* Sc$_3$Rh$_2$Ga$_4$ [C2/m]: DFT-r2SCAN occupation n_4p per Ga atom 2.3, mean energy of the filled gallium 4p states measured from the Fermi level -2.82 eV
* BiK2Rb [P-6m2, #187]: r2SCAN+rVV10 V/N 46.1 A^3/atom